First-principles data

HSE06+D3 gives InGa2TeSe2 (P3m1) (at 0.5 GPa) a mean atomic volume of 28 Å3/atom.
MACE-MPA-0 (machine-learned potential) gives TaV2Nb2Si10 (I4/mmm, tetragonal) a mean atomic volume of 14 Å3/atom.